Simulation summary

fluorite-type cobalt disilicide (space group #225), (110) face, 9.5 Å thick by DFT (PBE) -> density of states within about 0.2 eV of the Fermi level 0.583 states/eV per atom
Ir1 Mn3 (space group #194) by DFT (PBE) -> density of states within about 0.2 eV of the Fermi level 1.109 states/eV per atom
Ge1 Mn1 Pd1, thin (10-10)-oriented layer, thickness ~10 Å, Ni replacing the outermost Pd atoms by DFT (PBEsol) -> density of states within about 0.2 eV of the Fermi level 0.529 states/eV per atom, spin polarisation near the Fermi level -38.56 %, largest spin moment on one atom 3.584 μB
C1 Hf1 N2 Ti2 (space group #44), (010) face, 6.5 Å thick by DFT (PBEsol) -> density of states within about 0.2 eV of the Fermi level 0.350 states/eV per atom
W2MoGe3Si3 (space group Cm), (010) surface, 9.3 Å film by DFT (PBE) -> density of states within about 0.2 eV of the Fermi level 0.607 states/eV per atom
Al2 Ge1 Si1 Y2 (space group #38), (010) face, 4.0 Å thick by DFT (PBEsol) (remark: doubtful) -> density of states within about 0.2 eV of the Fermi level 0.478 states/eV per atom
orthorhombic nickel germanide (space group #62), (110) face, 8.7 Å thick by r2SCAN meta-GGA -> density of states within about 0.2 eV of the Fermi level 0.382 states/eV per atom
Ag1 Al2 Ti1 (space group #123) by DFT (PBE) -> density of states within about 0.2 eV of the Fermi level 0.547 states/eV per atom, mean Fermi velocity 4.024 10⁵ m/s
Al1 Ge1 Sr1 (space group #187), (11-20) face, 4.3 Å thick by DFT (PBE) -> density of states within about 0.2 eV of the Fermi level 0.990 states/eV per atom
Nb1 S4 Sn1 (space group #12) by DFT-LDA -> density of states within about 0.2 eV of the Fermi level 0.405 states/eV per atom
PtNi6 (space group C2/m), (100) surface, 9.9 Å film by DFT-LDA -> density of states within about 0.2 eV of the Fermi level 1.669 states/eV per atom, spin polarisation near the Fermi level -72.15 %
tantalum carbide (TaC) (space group #186) by DFT-LDA (remark: doubtful: the average over energy may be far from the value at the Fermi level itself, and can even change the other way) -> density of states within about 0.2 eV of the Fermi level 0.370 states/eV per atom